Computed values

crystal & system & theory & transition-state Bader charge of the reacting Cu atom [e] & transition-state Bader charge of the reacting Ru atom [e] & transition-state Bader charge of the reacting C atom [e] \\
\hline
clean Cu(100) surface & reaction Ru(tmm)(CO)3 → Ru(tmm)(CO)2* + CO* (Ru(tmm)(CO)3 = tricarbonyl(trimethylenemethane)ruthenium) at a full inhibitor layer of (dimethylamino)trimethylsilane (bound by SiMe3(NMe2) → SiC5H14N* + ½ H2; 2.0 per nm²), supercell area of 1.01 nm² & r²SCAN+rVV10 & 0.00 & 0.85 & 1.11 \\